Simulation summary

| Formula | Space group | System | Theory | Result |
|---|---|---|---|---|
| hexagonal intermetallic Co5Cu | P-6m2 | (11-20) surface plane, 4.9 Å slab | r2SCAN | average nearest-neighbor distance 2.371 Å; film thickness (nucleus to nucleus) 3.645 Å; shortest interatomic distance d_min 2.353 Å |
| hexagonal hafnium gold nitride (Hf2AuN) | P63/mmc | antimony incorporated on the gold sublattice (Sb_{Au}), substitution level 1/8 | r²SCAN+D3(BJ)-ATM+SOC | density of states within about 0.4 eV of the Fermi energy 0.376 states/eV per atom |
| monoclinic strontium bismuth oxide (SrBi2O4) | C2/m | phosphorus incorporated on the oxygen sublattice (P_{O}) (site 2 of 4), substitution level 1/16 | r²SCAN+rVV10 | net magnetic moment of the simulation cell (spin only) 1 μ_B; largest on-site spin moment 0.524 μ_B |
| monoclinic lutetium sulfide (LuS2) | C2/m | - | PBEsol | average volume per atom 20.9 Å3/atom |